DFT results

- trigonal TiZrTe$_{3}$ (space group No. 163), (0001)-oriented surface: r²SCAN+rVV10 surface energy 0.7 J/m²
- cubic MoTi$_{7}$N$_{8}$ (space group No. 225), (100)-oriented surface, slab: large: RPBE adsorption energy of F by RPBE -1.341 eV
- Sc2GeN (space group P63/mmc): DFT-r2SCAN volume 15 Å³ per atom
- orthorhombic RuWTa$_{3}$ (space group No. 63), (001)-oriented surface: DFT-r2SCAN work function 4.7 eV
- TaNiTe2 (space group Pmna): r²SCAN+rVV10 formation energy -0.4 eV per atom
- tetragonal Cu$_{2}$BaO$_{2}$ (space group No. 141), (100)-oriented surface: DFT-r2SCAN (remark: may be polar) surface energy 0.9 J/m²
- Nb3Zn3C (space group Fd-3m): DFT-r2SCAN density 8.04 g/cm³, energy above competing phases -32 meV/atom, cohesive energy 4.89 eV/atom, states at Fermi level 0.33 per eV per atom
- triclinic Al$_{3}$Sr$_{3}$N$_{5}$ (space group No. 2): the study of doping limits (r²SCAN, against HSE06's band edges) n-type doping limit below the conduction-band bottom 0.05 eV, p-type doping limit above the valence-band top 0.45 eV
- monoclinic WCaN$_{3}$ (space group No. 12): DFT-r2SCAN formation energy -0.8 eV per atom
- matlockite-type BaIF (space group No. 129): the study of doping limits (r²SCAN+rVV10, against HSE06's band edges) n-type doping limit below the conduction-band bottom -0.30 eV, p-type doping limit above the valence-band top 0.07 eV, higher doping limit 0.07 eV
- cubic Ni$_{2}$Gd (space group No. 227), (100)-oriented surface: DFT-r2SCAN work function 3.2 eV
- chalcopyrite MgSnAs2 (space group I-42d), atoms: as cut: G0W0 from r²SCAN calculated band gap by G0W0 1.49 eV